Calculated properties

near-interfacial Al atom occupying one Si site in a stack of SiO<sub>2</sub> on the polar planes of 4H-SiC, 1.3 Å into the amorphous SiO2 from interface 2, the C face, (000-1), of 4H-SiC against SiO2, at a site bonded to 1 C + 3 O
functional: HISS
remark: one site in one model; shallow levels aren't counted
stable charge with the Fermi level at the VBM of 4H-SiC: 1 e
stable charge with the Fermi level at the CBM of 4H-SiC: -1 e